Simulation summary

Crystal  Symmetry  System  Functional  Remark  Largest atomic shift in the host crystal [Å]
rhombohedral V3Fe3Al2  R3m  neutral iron vacancy (Vac_Fe) (site 3 of 3), supercell size: 32 atoms  DFT (r2SCAN)  doubtful  0.074
orthorhombic Mg3PdCu  Cmcm  neutral copper on the magnesium site (Cu_Mg) (site 2 of 3), supercell size: 30 atoms  DFT (r2SCAN)  -  0.199
monoclinic CaNb2O6  C2/m  neutral oxygen vacancy (V_O) (site 1 of 3), supercell size: 36 atoms  DFT (PBEsol)  -  0.317
orthorhombic Zr2IrPtSi2  Pmn21  neutral zirconium on the iridium site (Zr_Ir), supercell size: 24 atoms  DFT (r2SCAN)  -  0.165